Computed values

compound & symmetry & system & functional & remark & result \\
\hline
Zr3Ga2 & P4/mbm & - & DFT-PBEsol & - & density of states within about 0.2 eV of the Fermi level 1.080 states/eV per atom \\
Ta5VRhNi & #1 & ordering with P1 symmetry, 50% of pairs unlike & DFT-r2SCAN & - & volume 16 Å³/atom \\
LaPt4In & #65 & - & MS0 & - & volume 19 Å³/atom \\
ordered GeS0.25Se0.75 & #123 & - & PET-OMAD-S (machine-learned potential) & without LO-TO splitting & highest zone-center phonon 187 cm-1 \\